First-principles data

tetragonal CoFeLa2N2Sn2 (space group P-4m2) was studied in MACE-MPA-0 (machine-learned potential), where its energy of mixing from LaCoSnN and LaFeSnN in the P4/nmm structure equals 18.79 meV/atom.